{"compound": "Mn3FeAl4", "space_group": "P4/mmm", "system": "+1.5% biaxial strain in the (110) plane", "method": "HSE03", "remark": "doubtful: it relaxed to a cell whose proportions differ from the given one's by over 8%", "calculated VBM–CBM gap [eV]": 0.0}
{"compound": "Zr-Al-Ga compound ZrAl₂Ga", "space_group": "P4/mmm, no. 123", "method": "PET-OMAD-S (machine-learned potential)", "shear modulus (VRH average) [GPa]": 54.13, "aggregate Young's modulus Y (VRH) [GPa]": 136.2, "C11 [GPa]": 156.0, "C12 [GPa]": 73.48, "C13 [GPa]": 62.44, "C33 [GPa]": 139.2}
{"compound": "KIrSe2", "space_group": "P-3m1", "method": "PBEsol on HSE06 bands + spin-orbit coupling", "orientation-averaged electron mobility at room temperature [cm²/(V s)]": 178.3, "basal-plane electron mobility at room temperature [cm²/(V s)]": 221.8, "μe,∥c (300 K) [cm²/(V s)]": 91.31, "isotropically averaged hole mobility (T = 300 K) [cm²/(V s)]": 20.27, "300 K ab-plane hole mobility μh [cm²/(V s)]": 25.80, "hole mobility parallel to c at room temperature [cm²/(V s)]": 9.226}
{"compound": "RhAl3", "space_group": "Pm-3n", "method": "PET-OMAD-S (machine-learned potential)", "bulk modulus K [GPa]": 134}
{"compound": "Lu₂SiSe", "space_group": "R3̄m, no. 166", "method": "r²SCAN", "e-ph resistivity at room temperature (I ∥ ab) [μΩ·cm]": 25.49, "ρc (phonon-limited, 300 K) [μΩ·cm]": 32.89, "electron-phonon coupling constant λ": 0.136, "electronic MFP λe (T = 300 K) [nm]": 19.85}
{"compound": "bismuth oxysulphide (Bi₂O₂S)", "space_group": "P3̄m1, no. 164", "system": "(0001)-plane biaxial strain: +2%", "method": "PET-OMat-S (machine-learned potential)", "remark": "without LO-TO splitting", "ω_max(Γ) [cm-1]": 385}
{"compound": "mercury selenogallate (HgGa₂Se₄)", "space_group": "P4̄2m, no. 111", "method": "PBEsol+D3(BJ)", "calculated lowest direct band-gap energy E_dir [eV]": 0.997, "measured": "HgGa2Se4 (thiogallate, I-4): smallest direct gap = 1.95 eV (300 K, optical)"}
{"compound": "Ru-Sn compound RuSn₂", "space_group": "I4/mcm, no. 140", "system": "+1.6% biaxial strain in (100), no Poisson relaxation", "method": "GGA-PBEsol", "calculated VBM–CBM gap [eV]": 0.0}
{"compound": "GaAl₃PAs₃", "space_group": "Cm, no. 8", "system": "(010)-plane biaxial strain: -1%", "method": "vdW-DF2", "cell volume per atom [A^3/atom]": 24}
{"compound": "InAl₅P₄Sb₂", "space_group": "P3m1, no. 156", "method": "GGA-PBEsol", "bulk modulus K [GPa]": 68}
{"compound": "BN", "space_group": "Fmm2", "system": "+2% biaxial strain in the (010) plane", "method": "r2SCAN+rVV10", "remark": "doubtful: two programs disagree under rev-vdW-DF2", "energy difference ΔE with respect to the unstrained lattice [meV/atom]": 23.24}
{"compound": "NaInH₄ (sodium indium hydride)", "space_group": "Cmcm, no. 63", "method": "GAM", "remark": "doubtful: it relaxed to a cell whose proportions differ from the given one's by over 8%; without LO-TO splitting", "ω_max(Γ) [cm-1]": 1654}
{"compound": "Zn₄SSeTe₂", "space_group": "Amm2, no. 38", "method": "Stillinger-Weber (force field)", "shear modulus (VRH average) [GPa]": 32.85, "aggregate Young's modulus Y (VRH) [GPa]": 86.96, "Hill-averaged Poisson ratio": 0.323, "polycrystalline longitudinal sound velocity [km s⁻¹]": 4.906, "polycrystalline transverse sound velocity [km s⁻¹]": 2.506, "elastic Debye temperature θD [K]": 286.2}
{"compound": "KNa₂As (potassium sodium arsenide)", "space_group": "Fm3̄m, no. 225", "method": "LDA", "cell volume per atom [A^3/atom]": 23}
{"compound": "Zn4SSe2Te", "space_group": "R3m", "method": "GGA-PBEsol", "average electron effective mass [m_e]": 0.10}
{"compound": "ZnGa₂SnN₄ (zinc gallium tin nitride)", "space_group": "I4̄, no. 82", "method": "GGA-PBEsol", "elastic Debye temperature θD [K]": 522.8}